Relaxed structures from a DFT study of these cases:
- bulk polar (Pca21) HfO2; stress-free
- bulk hcp Ru; stress-free
- a shorted capacitor of polar (Pca21) HfO2 (111) between Ru(0001) electrodes; 6 cation planes thick, hcp Ru strained to fit the film, abrupt single-domain model

They can include metastable forms, forms that only their symmetry keeps from distorting, and reference structures, such as a clean host or a free molecule. Many lattices were held, and may come from another functional. Learned potentials proposed many of the starting structures, and made any amorphous part.

A periodic stack of film and electrode (24 Hf, 47 O and 42 Ru atoms), relaxed in r2SCAN+rVV10 with its third lattice vector free:
113
Lattice="-3.4706 6.1986 0 -7.2375 0 0 1.1175 -0.8075 30.7223" pbc="T T T"
Hf -8.897 3.193 0.131
O -3.506 1.967 0.487
O -8.986 5.366 0.913
O -6.887 2.902 0.954
O -0.634 0.399 1.701
O -4.563 3.727 1.911
O -3.316 -0.021 2.055
O -1.837 3.19 2.25
Hf -3.539 2.023 2.709
O -5.451 1.143 2.795
Hf -7.247 2.077 2.84
Hf -8.61 5.242 2.933
Hf -5.129 5.313 3.036
O -6.907 4.073 3.484
O -1.736 1.208 3.801
O -3.179 5.062 3.864
O -4.07 2.516 4.621
O -8.034 5.794 4.921
O -6.801 2.086 5.042
O -5.308 5.304 5.185
O -8.923 3.254 5.696
Hf -6.985 4.114 5.677
Hf -3.47 4.203 5.76
Hf -1.38 1.145 5.871
Hf -5.122 1.216 5.972
O -6.909 -0.01 6.44
O -5.188 3.319 6.703
O -3.182 0.977 6.818
O -7.558 4.644 7.567
O -7.997 1.729 7.865
O -3.017 4.223 7.963
O -5.311 1.198 8.14
O -5.146 5.413 8.577
Hf -6.997 0.04 8.674
Hf -3.485 0.091 8.743
Hf -4.829 3.266 8.715
Hf -8.587 3.342 8.913
O -3.12 2.1 9.292
O -6.618 3.223 9.678
O -8.652 5.367 9.738
O -0.369 0.621 10.619
O -4.189 3.899 10.614
O -2.916 0.176 10.986
O -8.711 3.165 11.175
O -5.117 1.281 11.262
Hf -3.31 2.218 11.443
Hf -6.783 2.323 11.57
Hf -8.239 5.381 11.812
Hf -4.746 5.356 11.88
O -6.519 4.264 12.324
O -2.816 5.292 12.653
O -4.024 3.024 13.102
O -6.723 1.932 13.544
O -4.176 0.087 13.589
O -1.551 -0.289 13.896
O -8.483 3.68 14.212
Hf -3.179 4.363 14.588
Hf -4.977 1.585 14.699
Hf -6.777 4.724 14.716
Hf -1.047 1.566 14.885
O -3.008 2.101 15.166
O -5.105 3.648 15.194
O -6.486 0.184 15.275
Ru -5.838 0.846 17.262
Ru -3.094 1.849 17.277
Ru -7.765 2.739 17.315
Ru -5.166 3.65 17.304
Ru -7.222 5.405 17.281
Ru -1.142 0.077 17.361
Ru -2.506 4.487 17.371
Ru -4.699 2.121 19.33
Ru -2.657 0.359 19.368
Ru -7.288 1.253 19.373
Ru -2.078 3.018 19.373
Ru -6.709 3.926 19.37
Ru -4.091 4.78 19.397
Ru -8.732 5.669 19.424
Ru -1.112 0.071 21.482
Ru -5.741 0.969 21.48
Ru -3.145 1.846 21.462
Ru -7.766 2.738 21.469
Ru -5.163 3.604 21.474
Ru -2.557 4.493 21.489
Ru -7.18 5.382 21.482
Ru -5.271 -0.539 23.625
Ru -2.648 0.353 23.604
Ru -7.301 1.247 23.619
Ru -4.686 2.125 23.609
Ru -2.073 3.019 23.627
Ru -6.715 3.884 23.63
Ru -4.099 4.782 23.639
Ru -5.748 0.958 25.706
Ru -3.137 1.839 25.704
Ru -5.14 3.596 25.738
Ru -7.172 5.389 25.712
Ru -1.121 0.06 25.76
Ru -7.793 2.704 25.76
Ru -2.557 4.496 25.787
Ru -2.64 0.323 27.743
Ru -4.649 2.121 27.715
Ru -6.684 3.868 27.717
Ru -5.168 -0.442 27.768
Ru -7.285 1.177 27.777
Ru -2.128 2.996 27.829
Ru -4.173 4.75 27.846
O -6.68 3.615 29.693
O 0.033 0.778 29.836
O -4.5 0.259 29.915
O -2.173 3.33 29.962
O -4.341 4.474 30.32
Hf -2.403 5.331 30.55
Hf -4.041 2.343 30.576
Hf -6.196 5.364 30.61
